Calculated properties

Q: What does DFT (r2SCAN) give for a near-interface V_Si at the polar faces of 4H-SiC under nitrided SiO2 (1.3 Å into the 4H-SiC from interface 2, the C face, (000-1), of 4H-SiC against nitrided SiO2, at a site bonded to 2 C + 2 N) (remark: one site in one model; includes a wider rearrangement of the stack; the same calculation in HSE06 missed its lab check)?
A: The position of the 0/-1 charge transition level relative to the valence-band maximum of 4H-SiC is 1.76 eV and the position of the -1/-2 charge transition level relative to the valence-band maximum of 4H-SiC is 2.59 eV.